First-principles data

HSE06 on r2SCAN geometries predicts that a Ga atom (bonded to 4 O; 3.75 Å from the defect) at interstitial H (charge -1; as a hydroxyl; nearest metals Zn at 2.3 Å, Zn at 2.4 Å, Zn at 2.6 Å, Ga at 2.8 Å and Ga at 3.5 Å) in amorphous indium gallium zinc oxide with an atomic ratio of In:Ga:Zn = 1:2:1 (remark: such values missed their lab check; a learned potential made the glass; metals trap two of the electrons, and in HSE06 such forms are almost never as stable as charge +1; includes a lasting rearrangement of the glass) has a gallium-71 quadrupolar coupling C_Q of 16.0 MHz. rev-vdW-DF2 predicts that the band of the Si-O stretch of O bonded to Hf and Si (one mode per cell) at the reacting site before the step O-Hf(C5H5)(NMe2)(OH)* + H2O → O-Hf(C5H5)(OH)2* + HNMe2 (earlier: HfCp(NMe2)3 binds at O-H and loses NMe2 as HNMe2, then H2O replaces the grafted group's NMe2 with OH, releasing HNMe2) on α-cristobalite SiO2(101) surface with 4.9 single silanol groups per nm² (1.6 nm² cell) (remark: not checked against measurements) has a per-cell infrared absorption intensity for light polarized normal to the surface of 210 km/mol. r2SCAN meta-GGA gives the F-Ga pair (FO–GaZr) in monoclinic zirconium(IV) oxide (charge -2, on the O site with 3 Zr at 2.05 to 2.16 Å) (remark: such values missed their lab check) an initial-state O 1s BE shift vs. pristine bulk (one atom, 2.3 Å from defect center) of -0.51 eV, an initial-state O 1s BE shift vs. pristine bulk (one atom, 2.4 Å from defect center) of -0.61 eV, an initial-state O 1s BE shift vs. pristine bulk (one atom, 2.5 Å from defect center) of -0.76 eV, an initial-state O 1s BE shift vs. pristine bulk (one atom, 2.9 Å from defect center) of -0.88 eV, an initial-state O 1s BE shift vs. pristine bulk (one atom, 3.0 Å from defect center) of -0.65 eV and an O 1s ΔBE (initial state, defective minus perfect crystal, 2-atom average at 3.2 Å from the defect center) of -0.23 eV. HSE06 hybrid DFT gives W replacing Hf near the interface of an amorphous HfO2 layer on amorphous SiO2 (0.3 Å into the amorphous HfO2 from interface 2, at a site bonded to 7 O) (remark: one site in one model; this method missed its lab check) an a_iso (183W, atom with the most spin, q = -1) of -168.2 MHz. r2SCAN+rVV10 predicts that Mg-site Ti (TiMg) in tetragonal ordered Mg0.5Zn0.5Se (P-4m2) (an ordered alloy) has a Bader charge of the Ti atom in charge state +2 of 1.74 e, a Bader charge of the Ti atom in charge state +1 of 1.61 e and a Bader charge of the Ti atom in charge state 0 of 1.35 e. r2SCAN meta-GGA predicts that Mg on C's site next to S on C's site in C (Fd-3m) (in its lowest form at each charge) (remark: the spin is unsure) has a relaxation volume for q = +2, E_F at the VBM of 17.0 Å^3, a defect relaxation volume in charge state +2 at E_F = E_CBM of 18.7 Å^3, a lower bound over defect orientations of the formation energy change per unit tensile biaxial strain in the (001) plane, charge +2, Fermi level at VBM of -877 meV/%, a max. slope of formation energy vs. (001) biaxial tensile strain across orientational variants of the defect, q = +2, E_F = VBM of -845 meV/%, a rate of change of the formation energy with uniaxial-stress tensile strain along [110], q = +2, Fermi energy at the valence band edge, lowest value over orientations of -518 meV/% and a formation energy change per unit tensile strain under [110] uniaxial stress, highest value over orientations, q = +2, E_F at the valence band maximum of -320 meV/%. r2SCAN+rVV10 predicts that a lone H2 molecule on free-standing monolayer 1H-MoS2 with one Mo and its full shell of six S neighbours removed (at the transition state for passing through) (remark: the gas bonds to the opening on its way, and may stay there; the molecule splits and forms again on the way; the molecule can also react with the sheet) has a pore widening, taken as the average in-plane shift of the nearest atoms away from the guest of -0.04 Å, a maximum displacement of the membrane atoms of 0.13 Å, a strain energy of the sheet of 0.09 eV and a total spin magnetic moment of 6 μB. optB88-vdW//rev-vdW-DF2 predicts that the reaction Ru(cymene)(tmm)* + O* → Ru(CH2C(CH)CH2)(cymene)* + OH* on Ru(0001) precovered with 5.0 O per nm² (1.59 nm² cell, cymene: p-cymene, tmm: trimethylenemethane) (remark: the same calculation in rev-vdW-DF2 missed its lab check on clean surfaces' barriers; the clean surface's cell may differ in width) has a coverage-induced shift of the transition-state energy from its clean-surface value, both relative to the gas phase of 0.42 eV. HSE06 ΔSCF on r2SCAN geometries gives a hydroxyl's O at interstitial H (charge +1) in amorphous In-Ga-Zn oxide (In:Ga:Zn = 1:1:2) (remark: a learned potential made the glass; without the cell's charged background, about 0.2 eV higher per unit of positive charge; some sites include a lasting rearrangement of the glass) an avg. ΔBE(O 1s) (3 sites bonded to 1 In + 1 Ga + 1 Zn, vs. mean O BE of the defect-free film) of 1.93 eV, a relative O 1s binding energy (O mean in the defect-free film set to zero), mean across the 9 sites with 1 In + 2 Zn coordination of 1.54 eV and a site-averaged O 1s CLS in 3-fold zinc coordination (3 sites, site BE minus mean O BE in the defect-free film) of 1.48 eV. HSE06 hybrid DFT gives Zn-site Cu (CuZn) in cubic ordered Mg0.25Zn0.75Se (P-43m) (an ordered alloy, with the pure elements as reservoirs) (remark: not checked against measurements) a defect formation energy with E_F halfway between the VBM and CBM of 1.47 eV, a lowest-formation-energy charge state at midgap of -1 e, a ΔE_f(q = 0) with the Fermi energy at the VBM of 1.91 eV and a ΔE_f(q = -1) with the Fermi energy at the VBM of 2.79 eV. RPBE gives Cl in place of Sc at the Al3Sc(111)/SiC(111) (3C polytype, Si-terminated) coincidence interface (one solute atom per 1.16 nm², matched at 4:13 surface cells, rotated by 13.9°, SiC strained by 4.1% and 4.1%) (remark: the same calculation in r2SCAN missed its lab check; an idealized interface, with no sites tried inside the SiC; the conductor would break within itself first) a solute-induced change in the work of separation per solute atom in the Rice-Wang model, solute on the Al3Sc side after fracture (negative = embrittling) of -0.88 eV. r2SCAN+rVV10 gives HBr-covered hexagonal La2O3(0001) (7.5 HBr per nm², starting from the bare surface) (1.20 nm² cell) (remark: a rebuilt layer, which a real surface needn't reach) a mean Bader charge before the modification, lifted surface La bonded to 4 Br of the added atoms of 2.09 e, a mean Bader charge after the modification, lifted surface La bonded to 4 Br of the added atoms of 2.08 e, an average length of the intact La–O back bonds before surface modification (lifted surface La bonded to 4 added Br) of 2.597 Å and a La–O bond length following modification, averaged over the intact back bonds of raised surface La bonded to 4 added Br of 2.358 Å. RPBE at r2SCAN's lattice gives Si on Hf's site next to Ti on Hf's site in HfO2 (Pca21) (charge 0, C1 symmetry) a ⟨d(Si–O)⟩ over 3 O neighbors of the defect Si of 1.761 Å. ωB97M-V//r2SCAN+rVV10 predicts that the etch reaction HfF4(s) + H2O(g) → HfF3(OH)(g) + HF(g) of HfF4(s) (C2/c) (remark: only r2SCAN+rVV10 has a lab check's verdict) has an overall reaction energy per atom removed of 3.22 eV. ωB97M-V/C-PCM//B3LYP-D4 predicts that HF-induced Si–N bond scission at the SiF2-NH unit of the silicon nitride model ring SiF2NH(SiH2NH)3 in water (3 further explicit waters, etchant at 1 mol/L, associative path) (remark: this method missed its lab check; ωB97M-V's Si-N barriers are far below those from measured etch rates) has a largest free energy barrier at 25 °C measured from the reactants or any preceding minimum of 47.0 kJ mol⁻¹ and a log10 of the Eyring rate constant per bond (s⁻¹) at 25 °C and 1 M etchant of 4.6. r2SCAN+rVV10 predicts that ZnO (wurtzite), Li content 4.17% and Al content 4.17% of cation sites (stress-free, one quasi-random Zn44Li2Al2O48 cell) has a mean bond distance of Li to its bonded neighbours of 1.961 Å. RPBE//rev-vdW-DF2 predicts that the reaction SiHC(CH3)(NCH3)2* → Me-amd* + SiH* on Ni/Si-terminated NiSi(010) (axes b < a < c) (Me-amd: N,N'-dimethylacetamidinate) has a reaction barrier measured from the adsorbed reactant of 0.32 eV. r2SCAN meta-GGA predicts that Cu migration by the interstitial mechanism in anatase TiO2 (I41/amd) (path: the lowest for long-range travel, charge +1) (remark: not checked against measurements) has a lowest principal value of the elastic dipole difference, saddle point minus orientation-averaged ground state (positive = expansive) of -3.7 eV, a second-largest eigenvalue of the migration dipole tensor P_sad − ⟨P_gs⟩, ground state averaged over its orientations, positive sign for dilation of 1.7 eV and a largest principal value of the saddle-point elastic dipole tensor relative to the orientationally averaged ground-state dipole tensor (positive for lattice expansion) of 7.4 eV. rev-vdW-DF2//r2SCAN+rVV10 gives the etch step *Ta + *OH + HBr(g) → *Ta-Br + H2O(g) (HBr turning OH into H2O) on amorphous Ta2O5 with 4.7 OH per nm² (at a site with one Ta that starts bonded to O at 1.86, O at 1.90, O at 1.93, O at 1.97, O at 2.16 and O at 2.17 Å, 1.27 nm² cell) (remark: not checked against measurements; a better way to the gas may need less; one patch of a glass that a learned potential made; the surface is metastable, as it has a lower form) a desorption energy of the gas-phase product of 0.21 eV. r2SCAN-D4/SMD//B3LYP-D4 predicts that the cleavage of the Si–Si bond in the Si cluster model Si(OH)3-Si(SiH3)3 by HF in water (3 further explicit waters, etchant at 1 mol/L, associative path) (remark: this method missed its lab check) has a largest free energy barrier at 25 °C measured from the reactants or any preceding minimum of 49.1 kJ mol⁻¹ and a log10 of the Eyring rate constant per bond (s⁻¹) at 25 °C and 1 M etchant of 4.2. r2SCAN+rVV10 predicts that one NH3 molecule in non-crystalline GeSe2 (at one cell's bottleneck, in a ring of 10 Ge and 10 Se atoms, centred 2.37 Å from the nearest atom of the undisturbed glass, closest contact N to Se 2.65 Å, at the transition state) (remark: a learned potential made the glass; the top is approximate, as no saddle converged) has a Bader charge q_mol of the molecule of 0.05 e, a maximum intramolecular bond length d_max of 1.020 Å, a largest atomic displacement u_max (glass atoms only) of 0.56 Å and a strain energy stored in the glass of 0.26 eV. LAK on r2SCAN geometries gives an O atom (bonded to 2 Ga and 1 Zn; 2.86 Å from the defect) at an O vacancy with one H 3.4 Å away (charge +1; as H on metal; the missing O was bonded to 2 Ga and 1 Zn; the metals nearest to the vacant site are Ga at 1.7 Å, Ga at 2.0 Å, Zn at 2.1 Å, Ga at 3.3 Å and Zn at 3.4 Å) in amorphous ternary oxide containing gallium and zinc in a mole ratio of 2 to 1 (remark: such values missed their lab check; a learned potential made the glass; the sign means little, as η is near 1) a ¹⁷O NMR quadrupolar coupling parameter C_Q of -4.24 MHz. rev-vdW-DF2 predicts that the reaction MoCp(CO)2(NO)(g) + 1/9 NH3(g) → Mo(s) + 5/6 CpH(g) + 17/6 CO(g) + 5/9 N2(g) + 1/6 H2O(g) (remark: this method missed its lab check, putting depositions too far uphill) has a reaction energy without zero-point or thermal corrections of 1.96 eV, a Δ_rG at 200 °C, p_i = 1 bar for every gas of -0.59 eV, a Δ_rG at 300 °C, p_i = 1 bar for every gas of -1.07 eV and a Δ_rG at 400 °C, p_i = 1 bar for every gas of -1.55 eV. r2SCAN+rVV10 gives the reaction PH3(g) → PH2* + H* (dissociative adsorption; PH2 goes to the Al atom and H to the N atom) at two bonded surface atoms (bare Al and bare N) on clean (11-20)-oriented AlN surface (1.07 nm² cell) (remark: charges from the smooth valence density) a net charge on the reacting N atom from Bader analysis of the transition state of -2.20 e, a net charge on the reacting Al atom from Bader analysis of the transition state of 2.37 e, a net charge on the reacting P atom from Bader analysis of the transition state of 0.51 e and a net charge on the reacting H atom from Bader analysis of the transition state of 0.20 e. B3LYP-D4/C-PCM with 12 explicit outer waters predicts that aqueous [Bi(H3SiO4)(OH)(H2O)5]⁺ (pentagonal bipyramidal, singlet, ligand bound by 1 O, protonated at O ×3; ligand, in any protonation state: silicate) has a mean Bi–O_ligand bond distance of 2.183 Å, a ⟨r(Bi–O_OH)⟩ of 2.194 Å, an average Bi–OH₂ bond length of 2.651 Å, a number of solute–H···OH₂ hydrogen bonds to the outer waters of 9 and a number of H-bonds accepted by the solute from the outer waters of 6. r2SCAN on PBEsol geometries gives randomly distributed Y vacancies in orthorhombic YAl (Cmcm) (6.2 per 100 lattice sites, or 12% of the Y sites) (remark: even the perfect host changes shape in PBEsol, so it may not keep this structure; the lattice partly rebuilt itself on relaxing; a cell changed shape, which a film might not allow) an approximate Y share of the projected DOS at the Fermi level of 91 % and an approximate Al share of the projected DOS at the Fermi level of 9 %. DFT (PBEsol) predicts that the band of the Mo-O stretch of O bonded to Mo (one mode per cell) at the reacting site after the step O-H* + O-MoO2Cl* → (O)2MoO2* + HCl (earlier: MoO2Cl2 binds at O-H and loses Cl as HCl) on (2×1)-reconstructed Si(100) surface with each dimer capped by one OH and one H and all OH on the same side of the row (1.2 nm² cell) (remark: the product may have lower forms) has a d_avg of the bonds involved in the stretching mode of 1.690 Å. r2SCAN meta-GGA predicts that tetragonal (P42/nmc) ZrO2 with Ce on 12.5% of the cation sites, with the dopants filling adjacent cation planes in turn, normal to the polar phase's a axis (stress-free, Zr28Ce4O64 cell) (remark: the same calculation in r2SCAN+rVV10 missed its lab check) has a one third of the trace of the static dielectric tensor at fixed strain of 61.0, a minimum principal value of the static relative permittivity tensor at fixed strain of 20.0, an intermediate principal low-frequency dielectric constant at constant strain, ionic plus electronic of 80.7 and a largest principal static ε_r at constant strain of 82.3. optB88-vdW//rev-vdW-DF2 gives CH3CH adsorbed on Hf/N-terminated HfN(100) (remark: the same calculation in rev-vdW-DF2 missed its lab check) a reaction energy of formation from gaseous CH4 and gaseous H2 of 1.68 eV. ωB97X-D3(BJ) gives the transition state for the gas-phase protolysis reaction SnH2(CH3)2 + H2 → SnH3(CH3) + CH4 (singlet path) a magnitude of the imaginary vibrational frequency of 1940 cm-1, a length of the additional Sn-H bond between the two reactants of 1.93 Å, a Mayer bond order of the additional Sn–H bond between the two reactants of 0.27 and a net Hirshfeld charge on the first reactant moiety of 0.12 e. r2SCAN+rVV10 gives polar orthorhombic (Pca21) HfO2 with Tm on 6.25% of the cation sites and compensating vacancies on 1.56% of the O sites (stress-free, one quasi-random Hf30Tm2O63 cell, single domain, axis 1 the long one and 3 along the polarization as counted from fluorite) an e33^clamped-ion of 0.58 C/m2, an e33, ionic part of -1.89 C/m2 and a clamped-ion C33 of 445 GPa. RPBE//rev-vdW-DF2 predicts that the reaction H2* → 2 H* on Si-terminated IrSi(011) (axes b < a < c) precovered with 12.7 H per nm² (1.57 nm² cell) (remark: not checked against measurements) has a ΔE of reaction with adsorbates at infinite separation of -0.26 eV.